DFT results

Formula & Space group & System & Functional & Remark & Result \\
\hline
N$_{12}$P$_{6}$SeZn$_{4}$ & #217 & holes & HSE06 with spin–orbit coupling & - & Seebeck coefficient at 600 K (doping 1e+18 per cm³) 853 μV/K; Seebeck coefficient at 600 K (doping 1e+19 per cm³) 655 μV/K; Seebeck coefficient at 600 K (doping 1e+20 per cm³) 457 μV/K; Seebeck coefficient at 600 K (doping 1e+21 per cm³) 260 μV/K \\
B$_{2}$Ba$_{2}$O$_{6}$Sr & #12 & holes & r²SCAN with spin–orbit coupling & - & Seebeck coefficient at 600 K (doping 1e+18 per cm³) 780 μV/K; Seebeck coefficient at 600 K (doping 1e+19 per cm³) 582 μV/K; Seebeck coefficient at 600 K (doping 1e+20 per cm³) 385 μV/K; Seebeck coefficient at 600 K (doping 1e+21 per cm³) 199 μV/K \\
CuNaS$_{3}$Ti & #62 & holes & r²SCAN with spin–orbit coupling & The undoped crystal's own electrons and holes change the coefficient by 10 μV/K or more up to 10¹⁸ per cm³ at 300 K, up to 10²⁰ at 600 K and up to 10²⁰ at 900 K, and the second set's often at heavier doping and lower temperature too. Those values hang on the gap, and on giving electrons and holes the same relaxation time. r2SCAN usually makes a gap too narrow. HSE06 gives these bands a gap of 0.96 eV & Seebeck coefficient at 600 K (doping 1e+18 per cm³) 58 μV/K; Seebeck coefficient at 600 K (doping 1e+19 per cm³) 128 μV/K; Seebeck coefficient at 600 K (doping 1e+20 per cm³) 231 μV/K; Seebeck coefficient at 600 K (doping 1e+21 per cm³) 65 μV/K \\
CdZnSi2P4 & I-4 & holes & r²SCAN with spin–orbit coupling & - & Seebeck coefficient at 600 K (doping 1e+18 per cm³) 676 μV/K; Seebeck coefficient at 600 K (doping 1e+19 per cm³) 479 μV/K; Seebeck coefficient at 600 K (doping 1e+20 per cm³) 289 μV/K; Seebeck coefficient at 600 K (doping 1e+21 per cm³) 132 μV/K \\
indium(III) fluoride & #167 & electrons & r²SCAN with spin–orbit coupling & - & Seebeck coefficient at 600 K (doping 1e+18 per cm³) -495 μV/K; Seebeck coefficient at 600 K (doping 1e+19 per cm³) -299 μV/K; Seebeck coefficient at 600 K (doping 1e+20 per cm³) -125 μV/K \\
H$_{4}$MgNiSr & #198 & electrons & r²SCAN with spin–orbit coupling & - & Seebeck coefficient at 600 K (doping 1e+18 per cm³) -775 μV/K; Seebeck coefficient at 600 K (doping 1e+19 per cm³) -577 μV/K; Seebeck coefficient at 600 K (doping 1e+20 per cm³) -379 μV/K; Seebeck coefficient at 600 K (doping 1e+21 per cm³) -182 μV/K \\
La$_{2}$O$_{4}$Sr & #63 & holes & HSE06 with spin–orbit coupling & - & Seebeck coefficient at 600 K (doping 1e+18 per cm³) 795 μV/K; Seebeck coefficient at 600 K (doping 1e+19 per cm³) 597 μV/K; Seebeck coefficient at 600 K (doping 1e+20 per cm³) 398 μV/K; Seebeck coefficient at 600 K (doping 1e+21 per cm³) 200 μV/K \\
Nb2P4O15 & P21 & electrons & HSE06 with spin–orbit coupling & The electrons are so heavy that they may hop rather than move in bands, which the calculation assumes & Seebeck coefficient at 600 K (doping 1e+18 per cm³) -707 μV/K; Seebeck coefficient at 600 K (doping 1e+19 per cm³) -509 μV/K; Seebeck coefficient at 600 K (doping 1e+20 per cm³) -310 μV/K; Seebeck coefficient at 600 K (doping 1e+21 per cm³) -106 μV/K \\
N$_{2}$O$_{3}$Ti$_{3}$ & #8 & holes & r²SCAN with spin–orbit coupling & - & Seebeck coefficient at 600 K (doping 1e+18 per cm³) 776 μV/K; Seebeck coefficient at 600 K (doping 1e+19 per cm³) 578 μV/K; Seebeck coefficient at 600 K (doping 1e+20 per cm³) 381 μV/K; Seebeck coefficient at 600 K (doping 1e+21 per cm³) 201 μV/K \\
Ge$_{2}$S$_{4}$Si & #14 & electrons & r²SCAN with spin–orbit coupling & - & Seebeck coefficient at 600 K (doping 1e+18 per cm³) -708 μV/K; Seebeck coefficient at 600 K (doping 1e+19 per cm³) -510 μV/K; Seebeck coefficient at 600 K (doping 1e+20 per cm³) -313 μV/K; Seebeck coefficient at 600 K (doping 1e+21 per cm³) -126 μV/K \\
Au$_{2}$CaF$_{12}$ & #115 & electrons & HSE06 with spin–orbit coupling & - & Seebeck coefficient at 600 K (doping 1e+18 per cm³) -700 μV/K; Seebeck coefficient at 600 K (doping 1e+19 per cm³) -502 μV/K; Seebeck coefficient at 600 K (doping 1e+20 per cm³) -309 μV/K; Seebeck coefficient at 600 K (doping 1e+21 per cm³) -141 μV/K \\
PtSiZr & #62 & electrons & HSE06 with spin–orbit coupling & - & Seebeck coefficient at 600 K (doping 1e+18 per cm³) -19 μV/K; Seebeck coefficient at 600 K (doping 1e+19 per cm³) -20 μV/K; Seebeck coefficient at 600 K (doping 1e+20 per cm³) -34 μV/K; Seebeck coefficient at 600 K (doping 1e+21 per cm³) -42 μV/K \\